Simulation summary

TbScPd [I4₁/amd] / r2SCAN / crystallographic density D_x 7.73 g/cm^3 / formation energy with respect to competing phases 39 meV atom⁻¹ / DOS(E_F) 0.46 per eV per atom
Rb2VSe3 [Fmmm], (111) surface / the study of adsorption in HSE06 (starting from r2SCAN+rVV10's structures) / HSE06 adsorption energy of H 0.01 eV